Computed values

## tetragonal AgIn$_4$AlSe$_8$ in P$\bar{4}$2m, no. 111
r²SCAN results
NLO coefficient d$_{powder}$: 33.0 pm/V
d$_{max}$ for E(2ω) ∥ E(ω): 45.1 pm/V
Miller's ratio: 0.160 pm/V

## triclinic GaPSe$_2$S$_2$ in P1, no. 1
r²SCAN results
NLO coefficient d$_{powder}$: 32.8 pm/V
d$_{max}$ for E(2ω) ∥ E(ω): 64.1 pm/V
Miller's ratio: 0.260 pm/V

## rhombohedral RBBF (RbBe$_2$(BO$_3$)F$_2$) in R32, no. 155
r²SCAN results
NLO coefficient d$_{powder}$: 0.36 pm/V
d$_{max}$ for E(2ω) ∥ E(ω): 0.52 pm/V
Miller's ratio: 0.229 pm/V

## half-Heusler LiGaSi
r²SCAN results
NLO coefficient d$_{powder}$: 47.3 pm/V
d$_{max}$ for E(2ω) ∥ E(ω): 64.6 pm/V
index of refraction (n): 4.167
Miller's ratio: 0.011 pm/V

## CaAl2Si6O16 in P1
r²SCAN results
NLO coefficient d$_{powder}$: 0.16 pm/V
d$_{max}$ for E(2ω) ∥ E(ω): 0.32 pm/V
Miller's ratio: 0.072 pm/V

## 10H-zinc sulfide in P6$_3$mc, no. 186
r²SCAN results
NLO coefficient d$_{powder}$: 6.08 pm/V
d$_{max}$ for E(2ω) ∥ E(ω): 11.5 pm/V
Miller's ratio: 0.070 pm/V

## tetragonal Zr$_2$Pt$_2$AlSb in I$\bar{4}$2d, no. 122
r²SCAN results
NLO coefficient d$_{powder}$: 35.9 pm/V
d$_{max}$ for E(2ω) ∥ E(ω): 49.0 pm/V
Miller's ratio: 0.011 pm/V

## trigonal ordered Mg$_{0.5}$Cd$_{0.5}$Te in P3m1, no. 156
r²SCAN results
NLO coefficient d$_{powder}$: 17.3 pm/V
d$_{max}$ for E(2ω) ∥ E(ω): 27.0 pm/V
Miller's ratio: 0.137 pm/V